Computed values

According to optB86b-vdW, a 5-layer stack of WS2 in AbA BcB CbC BcB CaC stacking (site order: bottom to top, uppercase = anion) (remark: not checked against measurements) has a VBM relative to the vacuum level above of -5.394 eV and a conduction band edge E<sub>c</sub> relative to the vacuum level on the upper side of -4.297 eV. At the r²SCAN+rVV10 level, a 4-layer stack of H-MoTe2 in AbA BcB CaC AcA stacking (site order: bottom to top, uppercase = anion) (remark: not checked against measurements) shows a VB edge position at Γ relative to E<sub>vac</sub> on the upper side of -5.014 eV, a layer 1 contribution to the VBM (layers counted from the bottom) of 2 %, a layer 2 contribution to the VBM (layers counted from the bottom) of 22 %, a layer 3 contribution to the VBM (layers counted from the bottom) of 54 %, a layer 4 contribution to the VBM (layers counted from the bottom) of 21 % and a CB edge position (0.60 of the way from the zone centre to K) vs. top vacuum level of -4.012 eV. According to rev-vdW-DF2 with spin-orbit coupling, H-MoSTe on WSe<sub>2</sub> (bilayer, AbA BaB, S-Mo-Te bottom to top) (site order bottom to top, uppercase = anion, coherently strained layers) (remark: not checked against measurements) has an energy of the valence band top at K measured from the vacuum level above of -3.776 eV, a layer 1 contribution to the VBM (layers counted from the bottom) of 99 %, a layer 2 contribution to the VBM (layers counted from the bottom) of 1 %, a CB edge position (0.56 of the way from the zone centre to K) vs. top vacuum level of -3.522 eV, a contribution of layer 1 from the bottom to the conduction band minimum of 2 % and a contribution of layer 2 from the bottom to the conduction band minimum of 98 %. According to HSE06 on r²SCAN+rVV10 geometries, a 5-layer stack of WSe2 in AbA BaB AcA CaC AcA stacking (site order: bottom to top, uppercase = anion) (remark: not checked against measurements) has a VB edge position at Γ relative to E<sub>vac</sub> on the upper side of -5.255 eV, a layer 1 contribution to the VBM (layers counted from the bottom) of 3 %, a layer 2 contribution to the VBM (layers counted from the bottom) of 18 %, a layer 3 contribution to the VBM (layers counted from the bottom) of 39 %, a layer 4 contribution to the VBM (layers counted from the bottom) of 32 % and a layer 5 contribution to the VBM (layers counted from the bottom) of 7 %. At the rev-vdW-DF2 level, a 5-layer stack of BN in Ab Bc Cb Bc Cb stacking (site order: bottom to top, uppercase = anion) (remark: not checked against measurements) shows a VBM relative to the vacuum level above of -5.900 eV and a conduction band edge E<sub>c</sub> relative to the vacuum level on the upper side of -1.820 eV. According to HSE06 on r²SCAN+rVV10 geometries, a bilayer of α-In2Se3-type In2S3 (fourfold side down) on α-In2Se3-type In2S3 (fourfold side up) in AcBbA BcCaB stacking (sites lettered from the bottom, anions in capitals) (remark: not checked against measurements; a layer's own planes slip at some shifts, so it may keep its form only by symmetry) has a valence-band maximum (VBM) aligned to the vacuum above the slab (at a fraction 0.25 of the Γ→M line) of -7.724 eV, a layer 1 contribution to the VBM (layers counted from the bottom) of 100 %, a layer 2 contribution to the VBM (layers counted from the bottom) of 0.00 %, an energy of the conduction band bottom at the zone centre with the top-side vacuum level set to zero of -5.879 eV, a contribution of layer 1 from the bottom to the conduction band minimum of 47 % and a contribution of layer 2 from the bottom to the conduction band minimum of 53 %. According to rev-vdW-DF2, a parallel bilayer of MoS2 in AbA BcB stacking (at -2% biaxial strain, sites lettered from the bottom, anions in capitals) (remark: not checked against measurements) has a VBM relative to the vacuum level above of -5.896 eV and a conduction band edge E<sub>c</sub> relative to the vacuum level on the upper side of -4.501 eV. According to HSE06 on r²SCAN+rVV10 geometries, 3R-stacked bilayer MoSe<sub>2</sub> (AbA BcB) (layers pressed together at 4 GPa, registry given from bottom to top, anions as capital letters) (remark: not checked against measurements) has a VB edge position at Γ relative to E<sub>vac</sub> on the upper side of -5.305 eV, a layer 1 contribution to the VBM (layers counted from the bottom) of 46 %, a layer 2 contribution to the VBM (layers counted from the bottom) of 54 %, an E<sub>CBM</sub>(K) − E<sub>vac</sub> (top side) of -3.950 eV, a contribution of layer 1 from the bottom to the conduction band minimum of 100 % and a contribution of layer 2 from the bottom to the conduction band minimum of 0.00 %. According to optB86b-vdW, an AbC AcB-stacked antiparallel heterobilayer of PtS<sub>2</sub> on HfS<sub>2</sub> (site order bottom to top, uppercase = anion, coherently strained layers) (remark: not checked against measurements) has a VBM relative to the vacuum level above of -6.358 eV and a conduction band edge E<sub>c</sub> relative to the vacuum level on the upper side of -5.413 eV. At the optB86b-vdW level, a 4-layer stack of InSe in AbbA CaaC AccA CbbC stacking (sites lettered from the bottom, anions in capitals) (remark: not checked against measurements) shows a VBM relative to the vacuum level above of -5.620 eV and a conduction band edge E<sub>c</sub> relative to the vacuum level on the upper side of -4.929 eV. At the rev-vdW-DF2 with spin-orbit coupling level, bilayer ZrSe<sub>2</sub> stacked AbC AcB with one layer rotated in plane by 180° (biaxial strain of +4%, stacking sequence read from the bottom up, capital letters denote anions) (remark: not checked against measurements) shows a VB edge position at Γ relative to E<sub>vac</sub> on the upper side of -5.846 eV, a layer 1 contribution to the VBM (layers counted from the bottom) of 67 %, a layer 2 contribution to the VBM (layers counted from the bottom) of 33 %, an E<sub>CBM</sub> at M w.r.t. the vacuum above the top surface of -5.229 eV, a contribution of layer 1 from the bottom to the conduction band minimum of 16 % and a contribution of layer 2 from the bottom to the conduction band minimum of 84 %. According to HSE06 on r²SCAN+rVV10 geometries, an antiparallel bilayer of GaS on H-MoTe2 in AbA CbbC stacking (sites lettered from the bottom, anions in capitals, strained to a common lattice) (remark: not checked against measurements) has an energy of the valence band top at K measured from the vacuum level above of -5.189 eV, a layer 1 contribution to the VBM (layers counted from the bottom) of 100 %, a layer 2 contribution to the VBM (layers counted from the bottom) of 0.00 %, an E<sub>CBM</sub>(K) − E<sub>vac</sub> (top side) of -3.736 eV, a contribution of layer 1 from the bottom to the conduction band minimum of 100 % and a contribution of layer 2 from the bottom to the conduction band minimum of 0.00 %.